{"formula": "Cs2SnCl2At2", "sg": "I4/mmm", "case": "Ga substituting for Sn, 1 in 5", "xc": "DFT-LDA", "substitution energy [eV]": 0.2}
{"formula": "Au₃BaGe", "sg": "C2/m", "case": "As atom occupying a Ge lattice site (As_Ge), 1 out of 6", "xc": "HSE", "substitution energy [eV]": 0.0}
{"formula": "skippenite (Bi₂Se₂Te)", "case": "Ge atom occupying a Te lattice site (Ge_Te), 1 out of 7", "xc": "DFT-LDA", "substitution energy [eV]": 2.0}
{"formula": "Ti2InN", "sg": "P63/mmc", "case": "Zr substituting for Ti, 1 in 16", "xc": "r²SCAN+SOC", "remark": "doubtful: it includes the strain energy of another functional's geometry", "substitution energy [eV]": 0.3}
{"formula": "bridgmanite (magnesium metasilicate)", "sg": "Pnma", "case": "W atom occupying a Mg lattice site (W_Mg), 1 out of 8", "xc": "r²SCAN+D3(BJ)", "substitution energy [eV]": 8.4}
{"formula": "Ca3Al2O6", "sg": "I4/mmm", "case": "Se substituting for O (next to 1 Al), 1 in 30", "xc": "r²SCAN+D3(BJ)-ATM", "substitution energy [eV]": 4.5}
{"formula": "Hf₃Si₂", "sg": "P4/mbm", "case": "Au atom occupying a Hf lattice site (Au_Hf) (4-fold site), 1 out of 24", "xc": "r²SCAN", "substitution energy [eV]": 1.0}
{"formula": "HfSrP₂", "sg": "R3m", "case": "Te atom occupying a P lattice site (Te_P) (6-fold site), 1 out of 14", "xc": "PET-OMat-S (machine-learned potential)", "substitution energy [eV]": 0.3}